DFT results

[r2SCAN meta-GGA] TlHBr in Immm: volume = 32.5 Å³ per atom
[HSE06 hybrid DFT] FePt2Ni in P4/mmm: volume = 13.8 Å³ per atom
[r²SCAN+D3(BJ)-ATM+SOC] niobium gallium carbide MAX phase in No. 194, (0001) biaxial strain, ε = +0.75%: volume = 14.4 Å³ per atom
[r2SCAN meta-GGA] Sr2AuZn in No. 160: density of states within about 0.2 eV of the Fermi level = 0.700 states/eV per atom, mean Fermi velocity = 5.221 10⁵ m/s